First-principles data

Within r²SCAN+U, Zn2VO4 (zinc vanadium oxide) [Imma, #74] (remark: without LO-TO splitting) is found to have a maximum zone-center phonon frequency (no LO-TO splitting) of 692 cm⁻¹. Sr2In2S5 (strontium indium sulfide) [P-3m1, #164] was studied in r²SCAN+rVV10, where its magnetization M equals 0.0 μB per atom.